With r²SCAN, we obtain for CaBiSbB₂O₇ in R3, No. 146 a direction-averaged hole mass mh (harmonic mean) of 2.489 m_e.

Calculations on In₃Ga₂BSb₆ in P3m1, No. 156 (under biaxial strain of +1% in the (112̄0) plane) with r²SCAN yield an elastic strain energy of 1.734 meV atom⁻¹ and an average of the two in-plane principal stresses (tension taken as positive) of 0.979 GPa.

With SevenNet-0 (machine-learned potential), we obtain for Ni5SnSb in P4/mmm an E_f of -0.16 eV per atom.

Calculations on ZrTi₂VC₄ in C2/m, No. 12 (under biaxial strain of -2.4% in the (001) plane) with GFN1-xTB (tight binding) yield a volume per atom of 9.5 A^3/atom.

Calculations on Ta₇Co in Pm3̄, No. 200 (under biaxial strain of +1.5% in the (001) plane) with PET-OMAD-S (machine-learned potential) yield an elastic strain energy of 8.710 meV atom⁻¹ and an average of the two in-plane principal stresses (tension taken as positive) of 5.354 GPa.

With r²SCAN, we obtain for SrCoGaO₆ in P3̄1c, No. 163 a maximum local spin moment of 1.392 μ_B and an energy difference ΔE with respect to the P312 ordered configuration of 0.302 meV atom⁻¹.

Calculations on SnH7N3O3 in P21/c with RS-DDH yield a calculated bandgap of 7.37 eV.

Calculations on Fe₅Ga₂Si in I4/mmm, No. 139 ((001)-plane biaxial strain: +1.5%, cell clamped out of plane) with r²SCAN yield an electronic density of states near the Fermi level (within about 0.2 eV) of 0.938 states/eV per atom, a spin polarization near EF of -53.64 % and a maximum local spin moment of 2.602 μ_B.